Calculated properties

At the PBEsol+D3(BJ) level, MgCd2Hg3S6 in Cm (remark: doubtful: it includes the strain energy of another functional's geometry) shows an energy of mixing from CdHgS2 and MgHgS2 in the R3m structure of 0.593 meV/atom.